Computed values

Task: estimate the PW6B95-D3(BJ)//ωB97X-D3(BJ) result for the gas-phase abstraction Ir(EtCp)(CO)2 + O → Ir(cyclo[C(CH2CH2)CHCHCHCH])(CO)2 + OH (remark: the same calculation in ωB97M-V missed its lab check on activation energies; the saddle lies below the separated products).
Answer: enthalpy barrier at 298 K with respect to the free reactants on the triplet potential energy surface -26.9 kJ/mol

Q: What does PW6B95-D3(BJ)//ωB97X-D3(BJ) give for the reaction of Ti(NH<sub>2</sub>)I<sub>3</sub> with NH<sub>3</sub> to form Ti(NH<sub>2</sub>)<sub>2</sub>I<sub>2</sub> and HI in the gas phase (remark: the same calculation in ωB97M-V missed its lab check on activation energies; the saddle lies below the separated products)?
A: The singlet TS enthalpy relative to isolated reactants (T = 298 K) is 53.5 kJ/mol.

Task: estimate the r2SCAN-D4//ωB97X-D3(BJ) result for the reaction of TiBr<sub>3</sub>Cl with HCl to form TiBr<sub>2</sub>Cl<sub>2</sub> and HBr in the gas phase (remark: the same calculation in ωB97M-V missed its lab check on activation energies).
Answer: singlet TS enthalpy relative to isolated reactants (T = 298 K) 39.5 kJ/mol

Task: estimate the ωB97M-V//ωB97X-D3(BJ) result for the gas-phase ligand exchange Ti(CH3)2CpCl + Al(CH3)3 → Ti(CH3)3Cp + Al(CH3)2Cl (remark: not checked against measurements; the saddle lies below the separated products).
Answer: singlet TS enthalpy relative to isolated reactants (T = 298 K) -32.4 kJ/mol